DFT results

RPBE against the same structure relaxed again run on IrNbGe (space group Pnma), compare: structure finished: energy in RPBE above the lower structure in its try's report = 103 meV per atom